Simulation summary

formula	space group	theory	result
ordered InAs0.75P0.25	#25	r²SCAN+rVV10	In rms displacement from equilibrium along a, ⟨u_a²⟩^(1/2), at 298 K 0.110 angstrom; rms displacement u_rms of In along [010] at T = 298 K 0.110 angstrom; rms vibrational amplitude of indium in the c direction at 298 K 0.111 angstrom; As rms displacement from equilibrium along a, ⟨u_a²⟩^(1/2), at 298 K 0.102 angstrom; rms displacement u_rms of As along [010] at T = 298 K 0.102 angstrom; rms vibrational amplitude of arsenic in the c direction at 298 K 0.103 angstrom
Rb2CuCl4	Cmce	r²SCAN+rVV10	Rb rms displacement from equilibrium along a, ⟨u_a²⟩^(1/2), at 298 K 0.138 angstrom; rms displacement u_rms of Rb along [010] at T = 298 K 0.168 angstrom; rms vibrational amplitude of rubidium in the c direction at 298 K 0.168 angstrom; Cu rms displacement from equilibrium along a, ⟨u_a²⟩^(1/2), at 298 K 0.125 angstrom; rms displacement u_rms of Cu along [010] at T = 298 K 0.132 angstrom; rms vibrational amplitude of copper in the c direction at 298 K 0.132 angstrom
thulium ruthenium silicide (TmRuSi)	#62	r²SCAN	Si rms displacement from equilibrium along a, ⟨u_a²⟩^(1/2), at 298 K 0.069 angstrom; rms displacement u_rms of Si along [010] at T = 298 K 0.069 angstrom; rms vibrational amplitude of silicon in the c direction at 298 K 0.082 angstrom
silver magnesium fluoride (Ag6MgF12)	#148	r²SCAN	rms vibrational amplitude of silver in the c direction at 298 K 0.093 angstrom; root-mean-square displacement of silver perpendicular to the c axis at 298 K 0.129 angstrom; rms vibrational amplitude of magnesium in the c direction at 298 K 0.088 angstrom; root-mean-square displacement of magnesium perpendicular to the c axis at 298 K 0.099 angstrom; rms vibrational amplitude of fluorine in the c direction at 298 K 0.134 angstrom; root-mean-square displacement of fluorine perpendicular to the c axis at 298 K 0.147 angstrom
FMoO4Sm	#14	r²SCAN	O rms displacement from equilibrium along a, ⟨u_a²⟩^(1/2), at 298 K 0.113 angstrom; rms displacement u_rms of O along [010] at T = 298 K 0.109 angstrom; rms vibrational amplitude of oxygen in the c direction at 298 K 0.109 angstrom; F rms displacement from equilibrium along a, ⟨u_a²⟩^(1/2), at 298 K 0.121 angstrom; rms displacement u_rms of F along [010] at T = 298 K 0.103 angstrom; rms vibrational amplitude of fluorine in the c direction at 298 K 0.102 angstrom
CaMgPSbSr	#36	r²SCAN+rVV10	P rms displacement from equilibrium along a, ⟨u_a²⟩^(1/2), at 298 K 0.084 angstrom; rms displacement u_rms of P along [010] at T = 298 K 0.099 angstrom; rms vibrational amplitude of phosphorus in the c direction at 298 K 0.114 angstrom
intermetallic KMnBi	#129	r²SCAN+rVV10	rms vibrational amplitude of potassium in the c direction at 298 K 0.148 angstrom; root-mean-square displacement of potassium perpendicular to the c axis at 298 K 0.139 angstrom; rms vibrational amplitude of manganese in the c direction at 298 K 0.121 angstrom; root-mean-square displacement of manganese perpendicular to the c axis at 298 K 0.122 angstrom; rms vibrational amplitude of bismuth in the c direction at 298 K 0.122 angstrom; root-mean-square displacement of bismuth perpendicular to the c axis at 298 K 0.111 angstrom
CZGSe (Cu2ZnGeSe4)	#82	r²SCAN	rms vibrational amplitude of selenium in the c direction at 298 K 0.098 angstrom; root-mean-square displacement of selenium perpendicular to the c axis at 298 K 0.097 angstrom
lanthanum nickel aluminum sulfide (La3NiAlS7)	#173	r²SCAN	rms vibrational amplitude of sulfur in the c direction at 298 K 0.097 angstrom; root-mean-square displacement of sulfur perpendicular to the c axis at 298 K 0.095 angstrom
sodium hexafluorostannate (Na2SnF6)	#136	r²SCAN	rms vibrational amplitude of sodium in the c direction at 298 K 0.113 angstrom; root-mean-square displacement of sodium perpendicular to the c axis at 298 K 0.133 angstrom; rms vibrational amplitude of tin in the c direction at 298 K 0.094 angstrom; root-mean-square displacement of tin perpendicular to the c axis at 298 K 0.104 angstrom; rms vibrational amplitude of fluorine in the c direction at 298 K 0.126 angstrom; root-mean-square displacement of fluorine perpendicular to the c axis at 298 K 0.153 angstrom
Rb2CaEuSb2	P-4m2	r²SCAN+rVV10	rms vibrational amplitude of antimony in the c direction at 298 K 0.133 angstrom; root-mean-square displacement of antimony perpendicular to the c axis at 298 K 0.129 angstrom
Br4Cl2Cs2Se	#139	r²SCAN+rVV10	rms vibrational amplitude of cesium in the c direction at 298 K 0.155 angstrom; root-mean-square displacement of cesium perpendicular to the c axis at 298 K 0.169 angstrom; rms vibrational amplitude of selenium in the c direction at 298 K 0.134 angstrom; root-mean-square displacement of selenium perpendicular to the c axis at 298 K 0.131 angstrom; rms vibrational amplitude of bromine in the c direction at 298 K 0.174 angstrom; root-mean-square displacement of bromine perpendicular to the c axis at 298 K 0.149 angstrom
lead actinium gallium oxide (PbAc3Ga5O14)	#150	r²SCAN	rms vibrational amplitude of lead in the c direction at 298 K 0.065 angstrom; root-mean-square displacement of lead perpendicular to the c axis at 298 K 0.076 angstrom; rms vibrational amplitude of gallium in the c direction at 298 K 0.071 angstrom; root-mean-square displacement of gallium perpendicular to the c axis at 298 K 0.081 angstrom; rms vibrational amplitude of actinium in the c direction at 298 K 0.079 angstrom; root-mean-square displacement of actinium perpendicular to the c axis at 298 K 0.079 angstrom
disodium disulfate (Na2S2O7)	#2	r²SCAN	Na rms displacement from equilibrium along a, ⟨u_a²⟩^(1/2), at 298 K 0.141 angstrom; rms displacement u_rms of Na along [010] at T = 298 K 0.153 angstrom; rms vibrational amplitude of sodium in the c direction at 298 K 0.149 angstrom; S rms displacement from equilibrium along a, ⟨u_a²⟩^(1/2), at 298 K 0.107 angstrom; rms displacement u_rms of S along [010] at T = 298 K 0.107 angstrom; rms vibrational amplitude of sulfur in the c direction at 298 K 0.109 angstrom
Ruddlesden-Popper Mn2O7Sr3	-	r²SCAN+U	rms vibrational amplitude of strontium in the c direction at 298 K 0.064 angstrom; root-mean-square displacement of strontium perpendicular to the c axis at 298 K 0.070 angstrom; rms vibrational amplitude of manganese in the c direction at 298 K 0.053 angstrom; root-mean-square displacement of manganese perpendicular to the c axis at 298 K 0.050 angstrom; rms vibrational amplitude of oxygen in the c direction at 298 K 0.078 angstrom; root-mean-square displacement of oxygen perpendicular to the c axis at 298 K 0.078 angstrom
magnesium vanadium oxide (Mg3VO4)	#13	r²SCAN+U	O rms displacement from equilibrium along a, ⟨u_a²⟩^(1/2), at 298 K 0.063 angstrom; rms displacement u_rms of O along [010] at T = 298 K 0.064 angstrom; rms vibrational amplitude of oxygen in the c direction at 298 K 0.064 angstrom
bis(hydrazine)manganese(II) chloride (MnN4H8Cl2)	#12	r²SCAN+rVV10	H rms displacement from equilibrium along a, ⟨u_a²⟩^(1/2), at 298 K 0.221 angstrom; rms displacement u_rms of H along [010] at T = 298 K 0.218 angstrom; rms vibrational amplitude of hydrogen in the c direction at 298 K 0.184 angstrom; Cl rms displacement from equilibrium along a, ⟨u_a²⟩^(1/2), at 298 K 0.125 angstrom; rms displacement u_rms of Cl along [010] at T = 298 K 0.147 angstrom; rms vibrational amplitude of chlorine in the c direction at 298 K 0.144 angstrom
BrCLaN2	#11	r²SCAN	La rms displacement from equilibrium along a, ⟨u_a²⟩^(1/2), at 298 K 0.083 angstrom; rms displacement u_rms of La along [010] at T = 298 K 0.076 angstrom; rms vibrational amplitude of lanthanum in the c direction at 298 K 0.084 angstrom; C rms displacement from equilibrium along a, ⟨u_a²⟩^(1/2), at 298 K 0.076 angstrom; rms displacement u_rms of C along [010] at T = 298 K 0.091 angstrom; rms vibrational amplitude of carbon in the c direction at 298 K 0.090 angstrom
CoSF	P2/m	r²SCAN	Co rms displacement from equilibrium along a, ⟨u_a²⟩^(1/2), at 298 K 0.084 angstrom; rms displacement u_rms of Co along [010] at T = 298 K 0.070 angstrom; rms vibrational amplitude of cobalt in the c direction at 298 K 0.080 angstrom; S rms displacement from equilibrium along a, ⟨u_a²⟩^(1/2), at 298 K 0.070 angstrom; rms displacement u_rms of S along [010] at T = 298 K 0.069 angstrom; rms vibrational amplitude of sulfur in the c direction at 298 K 0.076 angstrom
strontium gallium telluride (SrGa2Te4)	#66	r²SCAN+rVV10	Sr rms displacement from equilibrium along a, ⟨u_a²⟩^(1/2), at 298 K 0.149 angstrom; rms displacement u_rms of Sr along [010] at T = 298 K 0.122 angstrom; rms vibrational amplitude of strontium in the c direction at 298 K 0.121 angstrom; Ga rms displacement from equilibrium along a, ⟨u_a²⟩^(1/2), at 298 K 0.098 angstrom; rms displacement u_rms of Ga along [010] at T = 298 K 0.123 angstrom; rms vibrational amplitude of gallium in the c direction at 298 K 0.125 angstrom
ordered BaSe0.25S0.75	#10	r²SCAN+rVV10	S rms displacement from equilibrium along a, ⟨u_a²⟩^(1/2), at 298 K 0.114 angstrom; rms displacement u_rms of S along [010] at T = 298 K 0.114 angstrom; rms vibrational amplitude of sulfur in the c direction at 298 K 0.098 angstrom
LiO4PV	#63	r²SCAN+U	Li rms displacement from equilibrium along a, ⟨u_a²⟩^(1/2), at 298 K 0.153 angstrom; rms displacement u_rms of Li along [010] at T = 298 K 0.102 angstrom; rms vibrational amplitude of lithium in the c direction at 298 K 0.096 angstrom; V rms displacement from equilibrium along a, ⟨u_a²⟩^(1/2), at 298 K 0.064 angstrom; rms displacement u_rms of V along [010] at T = 298 K 0.064 angstrom; rms vibrational amplitude of vanadium in the c direction at 298 K 0.067 angstrom
BNiO5Rh	#2	r²SCAN+U	B rms displacement from equilibrium along a, ⟨u_a²⟩^(1/2), at 298 K 0.062 angstrom; rms displacement u_rms of B along [010] at T = 298 K 0.063 angstrom; rms vibrational amplitude of boron in the c direction at 298 K 0.069 angstrom; O rms displacement from equilibrium along a, ⟨u_a²⟩^(1/2), at 298 K 0.066 angstrom; rms displacement u_rms of O along [010] at T = 298 K 0.071 angstrom; rms vibrational amplitude of oxygen in the c direction at 298 K 0.073 angstrom
Mg2GaPN4	Pmn21	r²SCAN	Mg rms displacement from equilibrium along a, ⟨u_a²⟩^(1/2), at 298 K 0.067 angstrom; rms displacement u_rms of Mg along [010] at T = 298 K 0.065 angstrom; rms vibrational amplitude of magnesium in the c direction at 298 K 0.074 angstrom; Ga rms displacement from equilibrium along a, ⟨u_a²⟩^(1/2), at 298 K 0.062 angstrom; rms displacement u_rms of Ga along [010] at T = 298 K 0.059 angstrom; rms vibrational amplitude of gallium in the c direction at 298 K 0.060 angstrom